Simulation summary

1T-Se₂Sn (P3̄m1, #164), +1.5% uniaxial strain along [1-100] | revPBE+D3(BJ) | lowest optical-branch frequency at the BZ center (negative for an imaginary mode) 135.8 1/cm
CaO₃Ti (Amm2, #38) | GGA-PBE | lowest optical-branch frequency at the BZ center (negative for an imaginary mode) 29.33 1/cm | mean high-frequency relative permittivity 5.551 | isotropically averaged refractive index n(λ → ∞) 2.356; vs experiment: CaO3Ti (Pnma): electronic permittivity 6 (square of refractive index); CaO3Ti (perovskite, Pnma): refractive index 2.38 (at 589 nm, single value)